Simulation summary

ωB97M-V/SMD//B3LYP-D4 predicts that the fourth transition state in the aqueous cleavage of the Ta-O bond of TaO(OH)2-OTaO(OH)2 (a cluster model of Ta2O5) by acetic acid (3 further explicit waters, etchant at 1 mol/L, a path on which the metal first binds the new group; at this point: Ta-O breaks) has a Ta-O WBO (bond to leaving group) of 0.05, a partial charge on the central Ta from IAO population analysis of 1.94 e and an intrinsic atomic orbital (IAO) charge of the departing oxygen of -0.71 e.